| Crystal | Space group | System | Theory | Result |
|---|---|---|---|---|
| uranium(IV) oxysulfide (UOS) | P4/nmm | (100) slab, 9.4 Å film | GGA-PBEsol | surface formation energy 1.03 J/m2 |
| NaLiAg4Cl6 | Cmmm | - | LDA (VWN) | effective mass of electrons 0.29 m_0 |